## hydroxylated monoclinic HfO2(-111), with 2.3 terminal OH and 2.3 bridging OH per nm², band of the Mo-Cl stretch of Cl bonded to Mo (mixed with the Hf-O stretch of O bonded to Hf and Mo; Hf-O stretch of OH bonded to two Hf; 2 modes per cell) at the reacting site after the step O-H* + MoO2Cl2 → O-MoO2Cl* + HCl, 1.3 nm² cell
r2SCAN+rVV10 results
remark: the product may have lower forms; less sure, as it couples to atoms that were held
proportion of the band due to the named motion: 43 %

## amorphous SiO2 with 4.1 Si-CH3 per nm², band of the Si-C stretch of CH3 bonded to Si (mixed with the motion of the slab's own bonds; 4 modes per cell), cell area 1.5 nm²
r2SCAN+rVV10 results
remark: one small patch, and a learned potential made the glass; less sure, as it couples to atoms that were held
proportion of the band due to the named motion: 69 %